Simulation summary

formula  space group  theory  shear modulus [GPa]  Young's modulus [GPa]
monoclinic Sc4Zr9S24  No. 12  DFT-r2SCAN  23  57
cubic AcGaO3  No. 221  DFT-r2SCAN  113  283
orthorhombic NbRh4Zn5  No. 65  DFT-r2SCAN  73  192
CsY3Zr5N9  P3m1  DFT-r2SCAN  106  264
LaPd  Cmcm  DFT-r2SCAN  18  49
orthorhombic ordered BaGe1.5Si0.5  No. 62  r2SCAN+rVV10  21  53
monoclinic ordered Zn7In0.5Ga1.5O10  No. 6  DFT-r2SCAN  50  135
monoclinic ordered Ba0.25Ca0.75TeO4  No. 3  DFT-r2SCAN  34  90